First-principles data

Q: What does PBEsol give for the potassium yttrium niobium oxide KYNb2O6 (I-42m, tetragonal) (using the KLaNb2O6 cell parameters)?
A: The electronic density of states near the Fermi level (within about 0.2 eV) is 0.387 states/eV per atom.

Task: estimate the r²SCAN result for CaAu4In2 (I4/mmm) (-1% biaxial strain in the (100) plane).
Answer: electronic density of states near the Fermi level (within about 0.2 eV) 0.272 states/eV per atom, ΔE vs. the undeformed cell 1.627 meV atom⁻¹ and ⟨σ∥⟩ (tension positive) -1.281 GPa

Task: estimate the optB88-vdW result for GeSiCSn (Pmm2, orthorhombic).
Answer: electronic density of states near the Fermi level (within about 0.2 eV) 0.158 states/eV per atom

Task: estimate the r²SCAN result for the strontium palladium zinc germanide Sr2Pd3ZnGe4 (P-4m2, tetragonal) (+0.5% [001] uniaxial strain).
Answer: electronic density of states near the Fermi level (within about 0.2 eV) 0.425 states/eV per atom, ΔE vs. the undeformed cell 0.168 meV atom⁻¹ and tension-positive uniaxial stress 0.340 GPa

Q: What does r²SCAN give for Ir4Co5Ni (P4/mmm)?
A: The electronic density of states near the Fermi level (within about 0.2 eV) is 1.010 states/eV per atom, the spin polarization near the Fermi level is -31.71 % and the maximum atom-resolved spin moment is 2.139 μ_B.

Q: What does r²SCAN+SOC give for the Au-Cu-Al compound AuCu2Al3 (P4/mmm, tetragonal)?
A: The electronic density of states near the Fermi level (within about 0.2 eV) is 0.229 states/eV per atom.

Task: estimate the optPBE-vdW result for W3Ta2TiAl2 (Pm).
Answer: electronic density of states near the Fermi level (within about 0.2 eV) 1.084 states/eV per atom

Q: What does LDA give for the Y-Sn compound YSn2 (Cmcm, orthorhombic)?
A: The electronic density of states near the Fermi level (within about 0.2 eV) is 0.455 states/eV per atom.

Task: estimate the rev-vdW-DF2 result for Hf4Mo (Fmmm).
Answer: electronic density of states near the Fermi level (within about 0.2 eV) 1.445 states/eV per atom

Task: estimate the r²SCAN result for the Mn-Ir-Al compound MnIr2Al (P4/mmm, tetragonal).
Answer: electronic density of states near the Fermi level (within about 0.2 eV) 0.449 states/eV per atom, avg. Fermi velocity vF 3.107 10⁵ m/s, spin polarization near the Fermi level 92.91 % and maximum atom-resolved spin moment 3.682 μ_B

Task: estimate the PBEsol result for VMnAl2 (P4/mmm) (+3% biaxial strain in the (001) plane).
Answer: electronic density of states near the Fermi level (within about 0.2 eV) 0.649 states/eV per atom, avg. Fermi velocity vF 3.104 10⁵ m/s, spin polarization near the Fermi level -23.39 %, maximum atom-resolved spin moment 2.114 μ_B, magnetocrystalline anisotropy per atom (positive favours an easy axis over an easy plane) 0.076 meV atom⁻¹ and E_MCA/V (easy axis positive) 0.903 MJ/m³

Q: What does r²SCAN give for PtFeCo6 (Cmmm)?
A: The electronic density of states near the Fermi level (within about 0.2 eV) is 0.770 states/eV per atom, the spin polarization near the Fermi level is -66.50 %, the polycrystalline shear modulus in the Voigt-Reuss-Hill approximation is 81.02 GPa, the E_Hill is 214.9 GPa, the maximum atom-resolved spin moment is 3.087 μ_B and the Voigt-Reuss-Hill Poisson ratio ν_VRH is 0.326.

Q: What does rVV10 give for the Ba-Mg-Pb compound BaMgPb (P4/nmm, tetragonal)?
A: The electronic density of states near the Fermi level (within about 0.2 eV) is 0.287 states/eV per atom.

Q: What does r²SCAN give for the Cu-Al compound Cu3Al5 (Pmmm, orthorhombic)?
A: The electronic density of states near the Fermi level (within about 0.2 eV) is 0.325 states/eV per atom.

Task: estimate the r²SCAN result for the titanium cobalt phosphide TiCo2P2 (I4/mmm, tetragonal) (using the ZrCo2P2 cell parameters).
Answer: electronic density of states near the Fermi level (within about 0.2 eV) 0.450 states/eV per atom, spin polarization near the Fermi level -1.21 % and maximum atom-resolved spin moment 0.687 μ_B

Q: What does TPSS give for GeSb2Se2Te2 (R-3m, rhombohedral) (at 2 GPa)?
A: The electronic density of states near the Fermi level (within about 0.2 eV) is 0.459 states/eV per atom.

Q: What does WC give for BaCo2H6 (P6/mmm)?
A: The electronic density of states near the Fermi level (within about 0.2 eV) is 0.320 states/eV per atom, the spin polarization near the Fermi level is -53.11 % and the maximum atom-resolved spin moment is 0.955 μ_B.

Task: estimate the TM result for Nb5MoCo4 (P4/mmm) (-1% biaxial strain in the (001) plane).
Answer: electronic density of states near the Fermi level (within about 0.2 eV) 1.175 states/eV per atom

Task: estimate the r²SCAN result for the Ir-Cu-Al compound IrCu3Al6 (P3m1, trigonal).
Answer: electronic density of states near the Fermi level (within about 0.2 eV) 0.163 states/eV per atom

Q: What does HSE06 give for the barium palladium phosphide BaPd2P2 (C2/m, monoclinic) (at 3 GPa) (remark: doubtful)?
A: The electronic density of states near the Fermi level (within about 0.2 eV) is 0.324 states/eV per atom.

Q: What does rMS-RPBEl give for the Ti-Ru-Al compound TiRuAl5 (P4/mmm, tetragonal)?
A: The electronic density of states near the Fermi level (within about 0.2 eV) is 0.406 states/eV per atom.

Task: estimate the r²SCAN+rVV10 result for Sn2Cd3SeTe4 (R3m, rhombohedral) (remark: doubtful: the cell's symmetry or starting geometry may have kept it from a lower structure).
Answer: electronic density of states near the Fermi level (within about 0.2 eV) 0.185 states/eV per atom

Q: What does r²SCAN give for the Co-Ga-Al compound CoGaAl2 (Cmcm, orthorhombic) (-1% (010) biaxial strain)?
A: The electronic density of states near the Fermi level (within about 0.2 eV) is 0.345 states/eV per atom, the ΔE vs. the undeformed cell is 1.669 meV atom⁻¹ and the ⟨σ∥⟩ (tension positive) is -2.045 GPa.

Task: estimate the vdW-DF-C09 result for the Ir-Pt-Al compound IrPt2Al4 (C2/m, monoclinic).
Answer: electronic density of states near the Fermi level (within about 0.2 eV) 0.334 states/eV per atom

Task: estimate the r²SCAN result for Mn3O (P6322) (on the lattice of Mn3N).
Answer: electronic density of states near the Fermi level (within about 0.2 eV) 0.691 states/eV per atom, spin polarization near the Fermi level 60.82 % and maximum atom-resolved spin moment 3.356 μ_B

Q: What does HSE06 give for the Ni-Rh-Al compound Ni2RhAl5 (Imm2, orthorhombic)?
A: The electronic density of states near the Fermi level (within about 0.2 eV) is 0.201 states/eV per atom.

Q: What does PBEsol give for the Mn-Fe-Ga compound MnFe5Ga4 (P4/mmm, tetragonal) (applied [100]–[001] shear of +2.25%)?
A: The electronic density of states near the Fermi level (within about 0.2 eV) is 1.161 states/eV per atom, the spin polarization near the Fermi level is -21.39 %, the maximum atom-resolved spin moment is 2.000 μ_B, the ΔE vs. the undeformed cell is 2.587 meV atom⁻¹ and the τ is 3.166 GPa.

Task: estimate the r²SCAN result for the Cu-Ni-Sn compound Cu3Ni3Sn2 (Pm, monoclinic).
Answer: electronic density of states near the Fermi level (within about 0.2 eV) 0.462 states/eV per atom

Task: estimate the HSE12s result for the Eu-Mg compound EuMg5 (P6/mmm, hexagonal).
Answer: electronic density of states near the Fermi level (within about 0.2 eV) 0.545 states/eV per atom, spin polarization near the Fermi level -4.07 % and maximum atom-resolved spin moment 7.074 μ_B

Q: What does HSE06 give for the Cu-Pb compound Cu7Pb (Fm-3m, cubic)?
A: The electronic density of states near the Fermi level (within about 0.2 eV) is 0.220 states/eV per atom.

Q: What does LDA give for the Rh-Cu compound RhCu2 (Cmcm, orthorhombic) (using the NiCu2 cell parameters)?
A: The electronic density of states near the Fermi level (within about 0.2 eV) is 0.925 states/eV per atom.

Task: estimate the r²SCAN result for the calcium cadmium nitride Ca6Cd2N (Fm-3m, cubic) (+1% (111) biaxial strain).
Answer: electronic density of states near the Fermi level (within about 0.2 eV) 0.713 states/eV per atom, ΔE vs. the undeformed cell 1.259 meV atom⁻¹ and ⟨σ∥⟩ (tension positive) 0.696 GPa